Calculated properties

Al4TeS3 (Pm-3m) | PET-OMat-S (machine-learned potential) | G_VRH: 27.58 GPa | Young's modulus E in the Hill approximation: 72.99 GPa | maximum phonon frequency at Γ (simulation cell): 331.5 cm-1 | Poisson's ratio from the Hill-averaged bulk and shear moduli: 0.323 | longitudinal sound velocity v_l (polycrystalline): 5.515 km/s | transverse acoustic velocity v_T in polycrystalline form: 2.817 km/s
Ni2GeO4 (Fd-3m), Br substituting for O, 1 in 16 | r2SCAN | total spin magnetic moment of the cell: 15 Bohr magnetons | largest atomic spin magnetic moment: 1.669 Bohr magnetons
IrRhIn2 (Fm-3m) | r2SCAN | formation enthalpy: -0.33 eV atom⁻¹
Au2AgAl (#123) | LDA (VWN) | electronic DOS in a window of about ±0.2 eV centered on the Fermi energy: 0.267 states/eV per atom
LaIrPdGa2(100) slab (#129), d_slab = 8.5 Å | HSE06 (remark: doubtful: it includes the strain energy of another functional's geometry) | surface formation energy: 1.14 J m⁻²
Ga5AlSb6 (#25) | HSE06 | calculated maximum gap around the Fermi energy: 0.937 eV | calculated electronic gap between occupied and empty levels: 0.937 eV
SrMgAl3 (#119), Va_Mg⁰ center, 45 atoms per supercell | HSE06 | electronic DOS in a window of about ±0.4 eV centered on the Fermi energy: 0.263 states/eV per atom
Li2S (P63/mmc), (11-20) surface, 3.9 Å film | r2SCAN | CBM depth below vacuum: 1.36 eV
BaB2PbO6 (#148), F_O center, 1 of 24 replaced | r2SCAN+rVV10 | total spin magnetic moment of the cell: 1 Bohr magnetons | largest atomic spin magnetic moment: 0.169 Bohr magnetons
BaPdTe (P-6m2), neutral Te vacancy (site 2 of 2), 36-atom cell | PBEsol | electronic DOS in a window of about ±0.4 eV centered on the Fermi energy: 0.206 states/eV per atom
Fe5Pd7 (C2/m), (100) surface, 6.6 Å film | r2SCAN | surface formation energy: 2.16 J m⁻²
In4GaAs2Sb3(100) slab (#119), d_slab = 4.4 Å | HSE06 | CBM depth below vacuum: 3.99 eV
Zr4FeAg, (110) surface slab, thickness ≈ 9 Å, Ta substituted for the outermost Zr | HSE06 | calculated band gap: 0.00 eV
Zr2NiGe2(001) slab (#12), d_slab = 8.5 Å | PET-OMat-S (machine-learned potential) | surface formation energy: 1.55 J m⁻²
CaLa2Pd2 (#127) | PET-OMAD-S (machine-learned potential) (remark: without LO-TO splitting) | highest optical phonon frequency at Γ: 180 cm-1
In6GaP4As3 (#1), In_P⁰ center (site 3 of 4), supercell size: 28 atoms, reference: pure elements | HSE06 (remark: doubtful: it includes the strain energy of another functional's geometry) | E_f: 2.68 eV